Computed values

formula, symmetry, system, theory, remark, ionization potential [eV]
HfFe2F8(1 1 0) slab, No. 121, thickness t = 3.5 Å, r2SCAN+rVV10, doubtful: the cell isn't fully relaxed, 6.5
TlK2Cl3(0 0 1) slab, No. 71, thickness t = 20.0 Å, rVV10+SOC, -, 5.1